DFT results

* Mo-Ru-Co compound MoRu₃Co₂ (P6̄m2): PBEsol+DMFT largest paramagnetic-state d-shell local moment at long times 0.642 Bohr magnetons, maximum instantaneous local moment of a d shell 1.756 Bohr magnetons, quasiparticle mass enhancement 1.704
* niobium vanadium carbide NbV₂C₂ (R3̄m): DFT (PBEsol) minimum optical phonon frequency ω_min at the Γ point (imaginary modes negative) 171.9 cm⁻¹